Computed values

Crystal & Symmetry & Functional & Volume [Å³/atom] \\
\hline
ordered CuIn₀.₅Ga₀.₅O₂ & C2/m, #12 & PET-OMAD-S (machine-learned potential) & 12.3 \\